Simulation summary

| compound | space group | system | method | remark | theoretical minimum direct energy gap [eV] |
|---|---|---|---|---|---|
| SrAs(11-20) | P-6m2 | film thickness 9.6 Å | r2SCAN+SOC | doubtful: the gap is so narrow that the bands may be crossed or inverted | 0.101 |
| ScIn3GaN5 | Imm2 | (100) surface, 6.9 Å film | HSE06 | doubtful: the cells may differ in a second way, such as a distortion that only some of them made, so their differences needn't come from the stated change | 1.614 |
| V2HfCaO8 | I-4m2 | - | HSE06 | - | 4.147 |
| AgNa2PO4(100) | I-42m | film thickness 4.8 Å | HSE06 | - | 4.432 |
| Bi2Ba4S(100) | C2/m | film thickness 12.3 Å | r2SCAN+SOC | - | 0.299 |
| SnGe2(001) | Imma | H-terminated 12.0 Å slab | HSEsol | - | 0.665 |
| ScLiK2Cl6(100) | I4/m | film thickness 3.4 Å | HSE06 | - | 3.739 |
| VTlK2Se4 | I-42m | - | revTPSS | - | 1.400 |